Q: What does DFT (r2SCAN) give for SrIrGa4 [Pmma]?
A: The formation energy is -0.53 eV/atom.

Q: What does hybrid DFT (HSE06) give for AgPaCl6 [No. 12]?
A: The calculated minimum direct energy gap is 2.98 eV, the calculated SOC-corrected band gap is 2.78 eV and the calculated lowest direct energy gap with spin–orbit effects is 2.78 eV.

Q: What does DFT (r2SCAN) give for Li4SrN2 [I41/amd]?
A: The energy separation ΔE to the next valence band is 0.07 eV.

Task: estimate the DFT (r2SCAN) result for RaB2C2 [No. 140].
Answer: distance to the convex hull 48 meV/atom, E_coh 6.00 eV/atom, density 6.44 g/cm^3 and ΔHf (incl. SOC) -0.189 eV/atom

Q: What does r2SCAN+rVV10 give for Cs3NdAc2Te6 [No. 12]?
A: The a-axis hole mass mh,a is 0.61 m₀, the hole eff. mass (b direction) is 0.62 m₀ and the hole effective mass perpendicular to the ab plane is 2.7 m₀.

Task: estimate the r2SCAN+rVV10 result for SrAg2ThBr8 [No. 2].
Answer: thorium electric field gradient (Vzz) 15.6 ×10²¹ V/m², η of the EFG at Th 0.83, magnitude of CQ(Th) 1176 MHz and frequency of the uppermost Th NQR line 320 MHz

Task: estimate the hybrid DFT (HSE06) result for Ba4RhAsBr2 [No. 10].
Answer: calculated minimum direct energy gap 1.52 eV and calculated SOC-corrected band gap 1.20 eV

Task: estimate the DFT (r2SCAN) result for CsLiGa2H8 [No. 148].
Answer: nearest-neighbour Ga–H distance 1.58 Å, nearest-neighbour Li–H distance 2.03 Å and nearest-neighbour Cs–H distance 3.06 Å

Task: estimate the r2SCAN+U result for Ba8V7O22 [No. 12].
Answer: modulus of elasticity in shear 44.6 GPa, Young's modulus 116 GPa, ν 0.30, density 5.42 g/cm^3, bulk modulus (K) 95.3 GPa and universal elastic anisotropy (AU) 0.22

Q: What does r2SCAN+rVV10 give for Rb3Pd2Br7 [No. 139]?
A: The electron effective mass is 1.20 m₀.

Q: What does DFT (r2SCAN) give for CaRh6Se8 [R-3]?
A: The mean imaginary part of the interband dielectric function from 800 to 2500 nm is 23.

Q: What does r2SCAN+U give for RaCeMn2O5 [No. 123]?
A: The Js is 0.066 T and the spin polarization P at the Fermi energy is 80 %.